Simulation summary

Formula & System & Theory & Remark & ¹³⁹La isotropic hyperfine coupling constant [MHz] & Anisotropic ¹³⁹La hyperfine coupling constant b (A∥ = a + 2b) [MHz] \\
\hline
A-La$_{2}$O$_{3}$ & Sr$_{\mathrm{La}}$–V$_{\mathrm{O}}$, charge 0, spin 1/2, on the O site with 6 La at a mean 2.73 Å, about Cs symmetry, nucleus: La with 7 O at 2.35 to 2.73 Å, 5.52 Å from the atom with the most spin & DD-PBE0 on HSE06 geometries & the isotropic part lacks core polarization & 10.1 & 0.16 \\